DFT results

## interstitial F at the coincidence interface of tetragonal MoSi2(110) with O-terminated α-quartz SiO2(0001), area per solute 1.59 nm², supercell with 9:7 surface cells, rotation angle 19°, in-plane strains in SiO₂ of 4.4% and 4%
DFT (PBEsol) results
remark: the same calculation in r2SCAN missed its lab check; an idealized interface, with no sites tried inside the SiO2; the partner has distorted; on the faces it's nearly two separate defects; the conductor would break within itself first; the fracture surfaces are metastable; the bare oxygen-rich face may have a lower form
effect of solute on work of separation, per solute atom, Rice-Wang (positive = cohesion-enhancing, negative = embrittling), MoSi₂-side fracture surface carrying the solute: -0.22 eV

## In at the coincidence interface between Ru(0001) and β-Si₃N₄(0001), area per solute 1.58 nm², supercell with 25:3 surface cells, rotation angle 30°, in-plane strains in Si₃N₄ of 2.6% and 2.6%
RPBE results
remark: the same calculation in r2SCAN missed its lab check; an idealized interface, with no sites tried inside the Si3N4; the fracture surfaces are metastable; includes a transfer of charge that parted faces wouldn't have
effect of solute on work of separation, per solute atom, Rice-Wang (positive = cohesion-enhancing, negative = embrittling), Si₃N₄-side fracture surface carrying the solute: -0.01 eV

## Pb at the coincidence interface of Cu(111) with β-Si3N4(0001), one solute atom per 0.50 nm², matched at 9:1 surface cells, rotated by 0°, Si3N4 strained by -0.3% and -0.3%
DFT (r2SCAN) results
remark: this method missed its lab check; an idealized interface, with no sites tried inside the Si3N4; the conductor would break within itself first; the fracture surfaces are metastable; includes a transfer of charge that parted faces wouldn't have
effect of solute on work of separation, per solute atom, Rice-Wang (positive = cohesion-enhancing, negative = embrittling), Si₃N₄-side fracture surface carrying the solute: -1.67 eV
segregation-induced change in W_sep per unit area (solute staying on the Si₃N₄ fracture surface): -0.54 J/m2

## titanium atom replacing iridium at the Σ3 [11̄0](112) symmetric tilt grain boundary in IrAl of CsCl type, A = 0.88 nm² per solute
RPBE results
remark: not checked against measurements
ΔW_sep per solute atom (Rice-Wang), solute at the most stable site of either fracture surface, negative for embrittlement: -1.46 eV